Computed values

DFT-r2SCAN gives Ba3MgRhO6 in R-3c a 5p orbital population per Ba atom (occupied states) of 5.8, an occupied Ba 5p band center relative to the valence band maximum of -11.70 eV, a 4d orbital population per Rh atom (occupied states) of 7.0, an occupied Rh 4d band center relative to the valence band maximum of -3.32 eV, a 2p orbital population per O atom (occupied states) of 5.2 and an occupied O 2p band center relative to the valence band maximum of -2.72 eV.

DFT-r2SCAN gives La2YCu2 in P4/mbm a Bader volume averaged over La sites of 26.2 Å3, a Bader volume averaged over Y sites of 25.6 Å3 and a Bader volume averaged over Cu sites of 26.1 Å3.

DFT-r2SCAN gives tetragonal Au₂BaGaSn in P4/nmm a 5p orbital population per Ba atom (occupied states) of 6.0, a DOS-weighted average of E − E_F over occupied Ba 5p states of -13.53 eV, a 5d orbital population per Au atom (occupied states) of 9.6, a DOS-weighted average of E − E_F over occupied Au 5d states of -4.82 eV, a 4s orbital population per Ga atom (occupied states) of 1.5 and a DOS-weighted average of E − E_F over occupied Ga 4s states of -6.03 eV.

GW (G₀W₀@r2SCAN) predicts that tetragonal Cd₅OS₄ in I-4m2 has a spectral weight of the quasiparticle peak at the VBM of 0.75 and a Z_CBM of 0.80.

r2SCAN+U predicts that monoclinic Br₈NpRbSn₂ in P2/m has a magnetisation μ_0M of 0.10 T.

DFT-r2SCAN predicts that tetragonal Ru₂Ta₃ in P4/mmm has a logarithmic volume derivative of the magnetic moment of 4.60 and an incompressibility K of 250 GPa.

r2SCAN+U predicts that trigonal NiO₆RuTe in P-31c has a Ni-3d N(E_F) per eV per Ni atom of 0.006, a Ru-4d N(E_F) per eV per Ru atom of 0.64, a Te-5s N(E_F) per eV per Te atom of 0.042, a Te-5p N(E_F) per eV per Te atom of 0.008 and an O-2p N(E_F) per eV per O atom of 0.049.

DFT-HSE06 predicts that monoclinic C₉H₁₂INO₃ in P2₁ has a computed smallest valence-to-conduction band separation at the same k-point of 4.74 eV, a computed E_g^SOC of 4.62 eV and a computed lowest direct energy gap with spin–orbit effects of 4.66 eV.

DFT-r2SCAN predicts that rhombohedral Au₂Ga₂YZn₂ in R-3m has a hyperbolic window width of 0.00 eV and an avg. Im ε_inter for λ from 800 to 2500 nm of 42.

DFT-r2SCAN predicts that cubic InPdSb in F-43m has an absorption cross section per particle volume (C_abs/V) for a small sphere immersed in water, 400 to 700 nm of 12 μm²/μm³ and an absorption cross section per particle volume (C_abs/V) for a small sphere immersed in water, 700 to 1350 nm of 7.2 μm²/μm³.

DFT-r2SCAN predicts that orthorhombic EuPdZn in Pnma has an elastic constant C11 of 90.5 GPa, an elastic constant C12 of 46.2 GPa, an elastic constant C13 of 49.7 GPa, an elastic constant C22 of 101 GPa, an elastic constant C23 of 73.7 GPa and an elastic constant C33 of 94.3 GPa.

r2SCAN+U gives monoclinic Co₄LaO₁₂Sr₃ in Pm a DOS effective mass m_d* of the conduction band of 13 m_0, a conduction band effective density of states N_c at room temperature of 1.2e+21 cm^-3, a spacing of the two lowest conduction bands in the spin channel of the CBM of 0.03 eV, a hole effective mass m_p* of 5.2 m_0, a hole DOS mass m_dh of 4.8 m_0 and an effective DOS N_v (T = 300 K) of 2.7e+20 cm^-3.